Compound  Symmetry  System  Functional  Computed E$_{gap}$ [eV]
Zn2Pb2SeS3  Pm  -  OFR2  1.75
CoGa2Se4  I-42m  -1.5% biaxial strain in the (001) plane  r²SCAN  1.22
Mg2Hg2SSeTe2  Cmm2  cell parameters taken from Cd2Hg2SSeTe2  HSE  1.13
tetragonal LiCuAl$_2$S$_4$  I-4, No. 82  -  GGA-PBEsol  2.34